Computed values

Crystal & System & Theory & B(central)–O(leaving) Wiberg index & Intrinsic atomic orbital (IAO) charge on the B center [e] & IAO charge q(O) of the leaving atom [e] & B-O WBO (bond being formed) \\
\hline
first transition state in the aqueous cleavage of the B-O bond of B(OH)2-OSi(OH)3 (a cluster model of borosilicate glass) by acid hydrolysis with H3O⁺ & 2 further explicit waters, etchant at 1 mol/L, associative path; at this point: B-O forms & ωB97M-V/SMD//B3LYP-D4 & 0.87 & 0.93 & -0.89 & 0.33 \\